Calculated properties

Within r²SCAN, tetragonal Ti7Ag4 (I4/mmm) is found to have a magnetic moment per atom of 0.00 μ_B/atom.

Within r²SCAN+rVV10, orthorhombic Na2CuAs (Cmcm) is found to have a magnetic moment per atom of 0.00 μ_B/atom.

Within r²SCAN, MnAlSi (P4/nmm) is found to have a magnetic moment per atom of 0.71 μ_B/atom.

Cs2LiTlCl6 (Fm-3m) was studied in r²SCAN+rVV10, where its magnetic moment per atom equals 0.00 μ_B/atom.

Within r²SCAN+rVV10, orthorhombic LuSBr (Pmmn) is found to have a magnetic moment per atom of 0.00 μ_B/atom.

orthorhombic arsenous iodide (Fdd2) was studied in r²SCAN+D4, where its magnetic moment per atom equals 0.00 μ_B/atom.

Within r²SCAN+rVV10, hexagonal Cs3GdSe3 (P63/m) is found to have a magnetic moment per atom of 1.00 μ_B/atom.

Within r²SCAN, orthorhombic YPtZn2 (Pmma) is found to have a magnetic moment per atom of 0.00 μ_B/atom.

Within PBE, orthorhombic indium manganite (Pnma) is found to have a magnetic moment per atom of 0.80 μ_B/atom.

orthorhombic U5B2C5 (Cmmm) was studied in r²SCAN (remark: the magnetic order is undecided), where its magnetic moment per atom equals 0.00 μ_B/atom.

cubic Sr2NiRhO6 (Fm-3m) was studied in r²SCAN, where its magnetic moment per atom equals 0.50 μ_B/atom.

Within r²SCAN, orthorhombic VNi2Si2 (Immm) is found to have a magnetic moment per atom of 0.00 μ_B/atom.